First-principles data

Within transition-state theory on optB88-vdW//r2SCAN+rVV10, the reaction [C4H9O3P]H* + MoOCl4 → [C4H9O3P]MoOCl3* + HCl at a full inhibitor layer of butylphosphonic acid (bound by BuPO3H2 + OH* → PC4H10O3* + H2O; 5.4 per nm²) on amorphous Al2O3 film surface with an areal OH density of 7.2/nm² (1.11 nm² cell, gas at 10 Pa) (remark: not checked against measurements; a chelated product may be lower; from a constrained structure, not a true saddle; one patch of a glass that a learned potential made; other bonds change too; the reference layer relaxed to a lower form; the slab has a lower form; the true top may be higher; with estimated vibrations) is found to have a log10 of the net rate per site in s⁻¹, ignoring competing reactions (250 °C) of -6.9, a log10 of the net rate per site in s⁻¹, ignoring competing reactions (400 °C) of -5.5 and a log10 of the net rate per site in s⁻¹, ignoring competing reactions (550 °C) of -4.5. The reaction Hf(NMe2)4 → Hf(NMe2)3* + NMe2* (Hf(NMe2)4 = tetrakis(dimethylamido)hafnium) at a full inhibitor layer of 3-hexyne (bound by hexyne → C6H9* + ½ H2; 2.7 per nm²) on bare copper(111) (1.48 nm² cell, gas at 10 Pa) was studied in transition-state theory on rev-vdW-DF2//r2SCAN+rVV10 (remark: not checked against measurements; an unconfirmed saddle; the product can fall back, so it assumes a further step that takes 1 s; with estimated vibrations), where its log10 of the net rate per site in s⁻¹, ignoring competing reactions (150 °C) equals -35.1, its log10 of the net rate per site in s⁻¹, ignoring competing reactions (250 °C) equals -32.0 and its log10 of the net rate per site in s⁻¹, ignoring competing reactions (350 °C) equals -29.8. The reaction C3H9Si* + H2 → C3H10Si + H* at a full inhibitor layer of (dimethylamino)trimethylsilane (bound by SiMe3(NMe2) + H* → SiC3H9* + C2H7N; 0.7 per nm²) on amorphous SiO2 with a methylated surface, used as a model of SiOCH, having 2.8 Si-CH3 and 1.4 OH per square nanometer (1.45 nm² cell, gas at 10 Pa) was studied in transition-state theory on ωB97M-V//r2SCAN+rVV10 (remark: r2SCAN+rVV10 missed its lab check on layers' densities and losses; one patch of a glass that a learned potential made; the slab may have a lower form), where its log10 of the net rate per site in s⁻¹, ignoring competing reactions (150 °C) equals -29.8, its log10 of the net rate per site in s⁻¹, ignoring competing reactions (250 °C) equals -23.6, its log10 of the net rate per site in s⁻¹, ignoring competing reactions (350 °C) equals -19.4 and its log10 of the net rate per site in s⁻¹, ignoring competing reactions (450 °C) equals -16.3. The reaction [C2H3O2]* + Ru(cymene)(chd) → [C2H3O2]Ru(cymene)* + chd (Ru(cymene)(chd) = (1,3-cyclohexadiene)(p-cymene)ruthenium) at a full inhibitor layer of acetic acid (bound by AcOH + NH2* → C2H3O2* + NH3; 4.3 per nm²), less one molecule per cell, on amorphous Si3N4 film surface with NH2 and NH site densities of 4.3 and 4.3 nm⁻², respectively (1.16 nm² cell, gas at 10 Pa) was studied in transition-state theory on rev-vdW-DF2//r2SCAN+rVV10 (remark: not checked against measurements; from a constrained structure, not a true saddle; its edge-sharing tetrahedra may be unusually reactive; one patch of a glass that a learned potential made; the slab has a lower form; the true top may be higher; with estimated vibrations), where its log10 of the net rate per site in s⁻¹, ignoring competing reactions (150 °C) equals -29.2, its log10 of the net rate per site in s⁻¹, ignoring competing reactions (250 °C) equals -23.8 and its log10 of the net rate per site in s⁻¹, ignoring competing reactions (350 °C) equals -20.1. Within transition-state theory on optB88-vdW//r2SCAN+rVV10, the reaction Si-H* + AsH3 → Si-AsH2* + H2 on 2×1-reconstructed Si(100) with both atoms of each dimer terminated by one H apiece (1.18 nm² cell, gas at 10 Pa) (remark: r2SCAN+rVV10 missed its lab check on sticking probabilities; with estimated vibrations) is found to have a log10 of the net rate per site in s⁻¹, ignoring competing reactions (150 °C) of -18.6, a log10 of the net rate per site in s⁻¹, ignoring competing reactions (250 °C) of -14.7, a log10 of the net rate per site in s⁻¹, ignoring competing reactions (350 °C) of -12.1 and a log10 of the net rate per site in s⁻¹, ignoring competing reactions (450 °C) of -10.1. Within transition-state theory on optB88-vdW//r2SCAN+rVV10, the reaction Si(OH)(OtBu)3 → Si(OH)(OtBu)2* + OtBu* (Si(OH)(OtBu)3 = tris(tert-butoxy)(hydroxy)silane) on bare tungsten(110) (1.13 nm² cell, gas at 10 Pa) (remark: r2SCAN+rVV10 missed its lab check on sticking probabilities; crowded by its periodic images; the adsorbed molecule has a nearly broken bond; with estimated vibrations) is found to have a log10 of the net rate per site in s⁻¹, ignoring competing reactions (150 °C) of 4.2, a log10 of the net rate per site in s⁻¹, ignoring competing reactions (250 °C) of 4.2, a log10 of the net rate per site in s⁻¹, ignoring competing reactions (350 °C) of 4.1 and a log10 of the net rate per site in s⁻¹, ignoring competing reactions (450 °C) of 3.6. Within transition-state theory on optB88-vdW//r2SCAN+rVV10, the reaction H2 → H* + H* on Ru(0001) surface with a full monolayer of hydrogen adsorbed at fcc sites (1.01 nm² cell, gas at 10 Pa) (remark: r2SCAN+rVV10 missed its lab check on barriers; assumes that the H is carried off; the product is barely a minimum) is found to have a log10 of the net rate per site in s⁻¹, ignoring competing reactions (150 °C) of -8.6, a log10 of the net rate per site in s⁻¹, ignoring competing reactions (250 °C) of -6.4, a log10 of the net rate per site in s⁻¹, ignoring competing reactions (350 °C) of -4.8 and a log10 of the net rate per site in s⁻¹, ignoring competing reactions (450 °C) of -3.7. Within transition-state theory on optB88-vdW//r2SCAN+rVV10, the reaction MoOCl4 → MoOCl3* + Cl* at a full inhibitor layer of ethanol (bound by EtOH → C2H5O* + ½ H2; 6.7 per nm²) on pristine TiN(100) (1.78 nm² cell, gas at 10 Pa) (remark: not checked against measurements; a product has no bond to the surface, and might desorb; each molecule is taken to wait as the bound ion; the adsorbed precursor is ionized, so this holds only at about one per cell; the product can fall back, so it assumes a further step that takes 1 s; with estimated vibrations) is found to have a log10 of the net rate per site in s⁻¹, ignoring competing reactions (250 °C) of -3.8, a log10 of the net rate per site in s⁻¹, ignoring competing reactions (400 °C) of -4.3 and a log10 of the net rate per site in s⁻¹, ignoring competing reactions (550 °C) of -6.1. Within transition-state theory on optB88-vdW//r2SCAN+rVV10, the reaction Mo(cht)(CO)3 → Mo(cht)(CO)3* (between the inhibitors; Mo(cht)(CO)3 = tricarbonyl(cycloheptatriene)molybdenum) at a full inhibitor layer of trimethoxy(propyl)silane (bound by Si(nPr)(OMe)3 → SiC5H13O2* + CH2O* + ½ H2; 2.0 per nm²) on bare molybdenum(110) (1.54 nm² cell, gas at 10 Pa) (remark: not checked against measurements; from a constrained structure, not a true saddle; the inhibitors move aside, over an unknown barrier; the top may be a constrained point on the way into the layer; with estimated vibrations) is found to have a log10 of the net rate per site in s⁻¹, ignoring competing reactions (150 °C) of -7.3, a log10 of the net rate per site in s⁻¹, ignoring competing reactions (250 °C) of -6.8 and a log10 of the net rate per site in s⁻¹, ignoring competing reactions (350 °C) of -6.3. Within transition-state theory on r2SCAN+rVV10, the reaction [C6H5N]H* + Hf(NMe2)4 → [C6H5N]Hf(NMe2)3* + HNMe2 (Hf(NMe2)4 = tetrakis(dimethylamido)hafnium) at a full inhibitor layer of aniline (bound by aniline + OH* → C6H6N* + H2O; 4.3 per nm²) on amorphous InGaZnO4 film surface with an areal OH density of 6.9/nm² (1.16 nm² cell, gas at 10 Pa) (remark: not checked against measurements; a higher saddle may lie on the way; from a constrained structure, not a true saddle; one patch of a glass that a learned potential made; the slab has a lower form; with estimated vibrations) is found to have a log10 of the net rate per site in s⁻¹, ignoring competing reactions (150 °C) of -33.2, a log10 of the net rate per site in s⁻¹, ignoring competing reactions (250 °C) of -27.9 and a log10 of the net rate per site in s⁻¹, ignoring competing reactions (350 °C) of -24.3. Within transition-state theory on rev-vdW-DF2//r2SCAN+rVV10, the reaction SiMe3Cl → SiMe3* + Cl* (SiMe3Cl = chlorotrimethylsilane) on amorphous HfO2 film surface with an areal OH density of 6.7/nm² (1.19 nm² cell, gas at 10 Pa) (remark: this method missed its lab check on sticking probabilities; a lower path may exist; one patch of a glass that a learned potential made; the product can fall back, so it assumes a further step that takes 1 s; with estimated vibrations) is found to have a log10 of the net rate per site in s⁻¹, ignoring competing reactions (150 °C) of -5.1, a log10 of the net rate per site in s⁻¹, ignoring competing reactions (250 °C) of -4.3, a log10 of the net rate per site in s⁻¹, ignoring competing reactions (350 °C) of -4.0 and a log10 of the net rate per site in s⁻¹, ignoring competing reactions (450 °C) of -5.1.